Calculated properties

compound & space group & case & experiment & functional & remark & electron effective mass m* [m₀] \\
\hline
Ca$_{2}$PbO$_{4}$ & I4/mmm & fixed Ca$_{2}$ZrO$_{4}$ cell & - & DFT (r2SCAN) & - & 0.42 \\
InAlP$_{2}$ & P3m1 & - & - & DFT (r2SCAN) & - & 0.36 \\
HfSnS$_{4}$ & P$\bar{3}$m1 & - & - & rev-vdW-DF2 & - & 0.55 \\
Sr$_{2}$LuNbO$_{6}$ & C2/m & - & - & WC & - & 0.75 \\
ZnAl$_{2}$HfN$_{4}$ & Pm & - & - & rev-vdW-DF2 & - & 0.33 \\
Sr$_{4}$Hf$_{3}$O$_{10}$ & I4/mmm & P = 15 GPa & - & DFT (r2SCAN) & - & 0.47 \\
H3PO4 & Cm & at 1 GPa & - & r2SCAN+D3(BJ) & - & 0.49 \\
K$_{5}$AuBi$_{2}$ & R$\bar{3}$m & - & - & DFT-PBEsol & - & 0.14 \\
Se$_{2}$S & P1 & - & - & DFT (LDA) & - & 0.45 \\
CsBrCl2 & P63/mmc & +3% biaxial strain in the (0001) plane & - & DFT (LDA) & - & 1.51 \\
C$_{2}$Cl$_{16}$Si$_{6}$ & P$\bar{1}$ & P = 4.5 GPa & - & GAM & - & 1.02 \\
Kr & Fm$\bar{3}$m & - & Kr (solid, Fm-3m): electron mass 0.5 m_e (from Wannier series of methyl iodide impurity, impurity absorption spectra) & GLLB-SC & doubtful: the result may owe much to the strain of another method's geometry & 0.56 \\
PbZrO$_{3}$ & P2$_{1}$/m & - & - & DFT (r2SCAN) & doubtful & 0.63 \\
Mg2Pb3Se3S2 & Imm2 & -0.75% uniaxial strain along [100] & - & DFT-PBEsol & - & 0.24 \\
Si2N2O & Cmc21 & +1.2% shear strain between [100] and [010] & - & LAK & - & 0.48 \\
Hf$_{3}$ZrO$_{8}$ & P$\bar{4}$m2 & (001) in-plane biaxial strain of -2% & - & vdW-DF-C09 & - & 1.08 \\